First-principles data

Mg$_{2}$SiB$_{48}$C$_{2}$ in C222, orthorhombic by DFT-HSE06 → calculated smallest valence-to-conduction band separation at the same k-point 2.41 eV
Cu$_{4}$HfO$_{4}$ in P$\bar{3}$m1, trigonal by DFT-r2SCAN → V/N 13.1 Å³/atom
BaV2Sb2 in I4/mmm by DFT-r2SCAN (remark: the magnetic order is undecided) → net spin moment 1.20 μB per atom
TeO$_{2}$ in Fm$\bar{3}$m, cubic by r2SCAN+D4 → E$_{form}$ -0.68 eV/atom; vs measured: TeO2 (P41212): formation enthalpy = -322.6 kJ/mol, or -1.115 eV/atom (298 K)
NbCoOs in Imma, orthorhombic by DFT-r2SCAN → ρ 13.12 g/cm³, cohesive energy E$_{c}$ 6.55 eV/atom, total density of states (TDOS) at E$_{F}$ 0.786 per eV per atom
MnFe in P4/mmm, tetragonal by LDA, by a search for non-collinear orders → M$_{tot}$ (noncollinear) 1.33 μB per formula unit
Cr$_{4}$MnFe$_{2}$ in I4/mmm, tetragonal, double counting: fixed, bands: r2scan, kelvin: 600 by r2SCAN+DMFT at 600 K with a fixed double counting → magnetic-ion character at the poorer band edge in DMFT, set to 0 if gapless or if a wide band determines the gap 0.00 %
Cu$_{5}$FeSc$_{4}$Al$_{2}$O$_{13}$ in P$\bar{6}$m2, hexagonal by r2SCAN+U → bulk elastic modulus 164 GPa
Ge2WO7 in P-1 by r2SCAN+rVV10 → calculated E$_{gap}$ 1.02 eV
Ni$_{2}$FeRuO$_{6}$ in R3, rhombohedral, (10$\bar{1}$7) face by r2SCAN+U → specific surface energy 1.28 J/m2
BiGeTe3 in P-31c by G₀W₀@HSE06 with spin-orbit coupling → signed inversion gap at the G0W0 level (negative when bands are inverted) 0.30 eV, energy margin of the topological classification (G0W0) 0.30 eV
Na$_{2}$Cd$_{2}$OTe$_{2}$ in I4/mmm, tetragonal by DFT-PBEsol → net spin moment 0.00 μB per atom
Mg$_{3}$O$_{2}$(TeO$_{3}$) in P$\bar{1}$, triclinic, non-spin-polarized by r2SCAN+U+rVV10 → V/N 11.6 Å³/atom
CsNiO$_{2}$ in I$\bar{4}$2d, tetragonal by r2SCAN+U → V/N 17.6 Å³/atom
Cu$_{2}$CrO$_{5}$ in C2/c, monoclinic by r2SCAN+U → shear modulus μ 38 GPa, Young's modulus 100 GPa
V2W5Si8 in Cmme, no spin by DFT-r2SCAN → E$_{form}$ -0.13 eV/atom
FeGaRh$_{2}$O$_{6}$ in R3, rhombohedral by r2SCAN+U → E$_{form}$ -1.42 eV/atom
Ca$_{2}$C in C2/m, monoclinic, non-spin-polarized by DFT-r2SCAN → ρ 1.95 g/cm³, cohesive energy E$_{c}$ 4.02 eV/atom, total density of states (TDOS) at E$_{F}$ 0.544 per eV per atom
NaCu2F6 in C2/m by DFT-r2SCAN → ρ 3.98 g/cm³, signed distance to the hull of all other phases (positive above) -3 meV atom⁻¹, cohesive energy E$_{c}$ 3.61 eV/atom
Sc2Si2N4Se in P21/c by r2SCAN+rVV10 → net spin moment 0.00 μB per atom
PrNd3 in I4/mmm by DFT-r2SCAN → bulk elastic modulus 33 GPa
Mg2MnWN4 in P63/mmc by DFT-HSE06 → largest atom-resolved magnetic moment 2.71 μB, μ$_{0M}$ 0.00 T, E(lowest non-FM order) − E(FM) -10 meV per magnetic atom
NiPd$_{5}$In$_{2}$ in P4/nmm, tetragonal by DFT-r2SCAN → V/N 15.4 Å³/atom
AsTeO4Br in Pmn21 by r2SCAN+rVV10 → V/N 19.1 Å³/atom